Simulation summary

With r2SCAN meta-GGA, we obtain for Ni5Sb (C2/m) a formation energy from the elements of 0.0 eV per atom. With r2SCAN+rVV10, we obtain for Y2Bi2Te3 (R-3m) a formation energy from the elements of -1.1 eV per atom.